First-principles data

We ran r2SCAN+rVV10 on the (001) orthorhombic Sr₅As₄ surface (Cmce, orthorhombic) (2 Sr termination above As, from the bulk band edges) and found that its electron affinity is 1.76 eV. We ran r2SCAN on the (100) triclinic NbCaO₄ surface (P1̄, triclinic) (O termination above O and Ca, from the bulk band edges) and found that its electron affinity is 3.51 eV. We ran r2SCAN on the (011) α-CaB₂H₈ surface (Fddd, orthorhombic) (H termination above B, 3 H and Ca, from the bulk band edges) and found that its electron affinity is 2.98 eV. We ran r2SCAN+rVV10 on the (100) zinc blende CdSe surface (a half-occupied layer of Cd termination above Se, from the bulk band edges) and found that its electron affinity is 4.65 eV. Experiment gives CdSe (wurtzite, P63mc) an electron affinity of 4.95 eV (300 K). When the (101̄0) hexagonal AlMnGd₃S₇ surface (P6₃, hexagonal) (a half-occupied layer of Mn termination above 2 S, from the bulk band edges) is calculated with HSE06, the electron affinity is 2.74 eV. We ran HSE06 on the (112̄) monoclinic Bi₄SeS₅ surface (C2/m, monoclinic) (Bi₂S₂ termination above SeS, from the bulk band edges) and found that its electron affinity is 4.39 eV. We ran HSE06 on the (0001) trigonal InLaTeO₆ surface (P3̄1c, trigonal) (a half-occupied layer of La termination above 3 O, from the bulk band edges) and found that its electron affinity is 1.30 eV. When the (011̄2) rhombohedral CdK₄Cl₆ surface (R3̄c, rhombohedral) (a half-occupied layer of K termination above Cl, from the bulk band edges) is calculated with r2SCAN+rVV10, the electron affinity is 0.64 eV. We ran r2SCAN+rVV10 on the (100) orthorhombic Ba₅As₄ surface (Cmce, orthorhombic) (As termination above 2 Ba, from the bulk band edges) and found that its electron affinity is 3.42 eV. When the (11-20) surface of CuSbS3 (R-3) (ending in S over 2 S and Cu2Sb2, from the bulk band edges) is calculated with r2SCAN+rVV10, the electron affinity is 5.52 eV. When the (111̄) monoclinic CrBa₅N₅ surface (C2/m, monoclinic) (N termination above 2 Ba, from the bulk band edges) is calculated with r2SCAN+rVV10, the electron affinity is 2.43 eV. When the (101̄2) trigonal HfBiSbO₆ surface (P3̄1c, trigonal) (2 O termination above O, from the bulk band edges) is calculated with r2SCAN, the electron affinity is 3.90 eV.